Calculated properties

Within HISS, MnSn (space group P213) is found to have a volume of 21.8 Å^3/atom. MgTiAu4 (space group Cmmm) was studied in r²SCAN+SOC, where its volume equals 16.9 Å^3/atom.